Computed values

When HgZn₄Se₄Te [Imm2, #44] is calculated with DFT-PBE, the longest Te bond length in the first coordination shell is 2.639 Å.
We ran DFT-r2SCAN on InGaSeTe [Ima2] and found that its longest Te bond length in the first coordination shell is 2.833 Å.
We ran r2SCAN+D3(BJ) on WMo₃S₆Te₂ [Imm2, #44] (-3% (010) biaxial strain) and found that its longest Te bond length in the first coordination shell is 2.701 Å and its lattice strain perpendicular to the (010) planes is 1.292 %.
When Cd₃SeTe₂ [C2, #5] (+3% (001) biaxial strain) is calculated with DFT-PBEsol, the longest Te bond length in the first coordination shell is 2.853 Å and the lattice strain perpendicular to the (001) planes is -3.276 %.